DFT results

DFT-r2SCAN gives CrV2S4 (chromium vanadium sulfide) in P-1 (remark: doubtful) a largest spin moment on one atom of 2.583 μB.
MACE-MPA-0 (machine-learned potential) gives MgPb3SnTe5 in R3m (R3m order with 7% unlike pairs) an energy relative to the R3m order with 29% unlike pairs of 4.946 meV/atom.
DFT-PBEsol predicts that intermetallic Hf3Pt in Pm-3n has a formation energy of -0.56 eV/atom.
HISS gives intermetallic Pd2NiSn4 in R-3m (uniaxially strained by +1.5% along [1-100]) a calculated band gap of 0.00 eV.